Calculated properties

## bare Cu(111) versus methylated amorphous SiO2 (a model of SiOCH), with 2.8 Si-CH3 and 1.4 OH per nm², initial uptake of (tert-butylimido)tris(dimethylamido)tantalum with no inhibitor, precursor at 10 Pa
transition-state theory on optB88-vdW//r²SCAN+rVV10 (no better than guessing on published processes) results
remark: r2SCAN+rVV10 missed its lab check on sticking probabilities; first steps on ideal surfaces, not a film's selectivity; one patch of a glass that a learned potential made; the slab may have a lower form; this approach missed its lab check on selectivity; uptake on Cu(111) may be too high; uptake on SiOCH may be too high
log10 of the uptake rate on Cu(111) over that on SiOCH (150 °C): -0.7